{"compound": "Hf₄NiGe", "space_group": "I422", "method": "r²SCAN", "calculated band gap [eV]": 0.00}
{"compound": "Bi₂MoO₆", "space_group": "C2/m", "expt.": "Bi2MoO6 (Pca21): band gap 2.6 eV", "method": "HSE06", "calculated band gap [eV]": 2.54}
{"compound": "La2Rh3Zn", "space_group": "R-3m", "system": "In substituting for Zn, 1 in 4", "method": "LDA", "remark": "doubtful: it includes the strain energy of another functional's geometry", "substitution energy [eV]": 0.10}
{"compound": "CrCo₈", "space_group": "I4/mmm", "method": "MACE-MPA-0 (machine-learned potential)", "shear modulus (Hill average) [GPa]": 111.1, "Young's modulus (Hill average) [GPa]": 282.6, "elastic constant C11 [GPa]": 385.0, "elastic constant C12 [GPa]": 83.32, "elastic constant C13 [GPa]": 158.6, "elastic constant C33 [GPa]": 287.7}
{"compound": "Ni₅AuInCo", "space_group": "Immm", "method": "BEEF-vdW", "density of states within about 0.4 eV of the Fermi level [states/eV per atom]": 1.156, "spin polarisation near the Fermi level [%]": -55.66, "largest spin moment on one atom [μB]": 1.837}
{"compound": "Co5NiGa6", "system": "(010) film, about 12 Å thick ({110} on the underlying cubic axes)", "method": "HSE06", "remark": "doubtful", "work function [eV]": 4.51}
{"compound": "Al₂SnWO₈", "space_group": "Cm", "system": "neutral aluminum vacancy (site 2 of 2), 36-atom cell", "method": "HSE06", "calculated widest gap near the Fermi level [eV]": 2.587, "calculated gap between filled and empty levels [eV]": 0.264, "net spin moment of the cell [μB]": 3, "largest spin moment on one atom [μB]": 0.673}
{"compound": "(001) MnTe₂ surface", "space_group": "Pa3̄", "system": "12.6 Å film", "method": "BLYP", "net magnetic moment [μB/atom]": 0.70}